Crystal & Space group & Theory & Real relative permittivity (n² − k²) at 633 nm & Dielectric loss factor ε″ at 633 nm wavelength \\
\hline
Sc4Mg3Ag & P4/mmm & DFT (r2SCAN) & -3.0 & 16 \\
La$_{2}$AgZn$_{4}$Ge$_{3}$ & P-4m2 & DFT (r2SCAN) & 4.5 & 25 \\